First-principles data

r²SCAN gives Co migration by the interstitial mechanism in monoclinic ZrO2 (P21/c) (path: the lowest for long-range travel within one plane, charge +3) (remark: a change of spin could lower the barrier; not checked against measurements) a migration barrier of 3.18 eV.
r²SCAN predicts that vacancy-mediated migration of yttrium in molybdenum nitride (MoN) (Pnma, No. 62) (on the Mo site, paired with a V_Mo, axes b < c < a) (remark: not checked against measurements; the perfect host can distort, which makes this less sure; a structure wasn't relaxed in its final electronic state; activation energies built on it missed their lab check) has a migration barrier (along [010]) of 3.40 eV, a upper bound on the migration barrier (within the (100) plane) of 3.59 eV, a upper bound on the migration barrier (in all three dimensions) of 3.73 eV and a top of the highest hop in which the guest moves (above the lowest guest-vacancy pair) of 0.87 eV.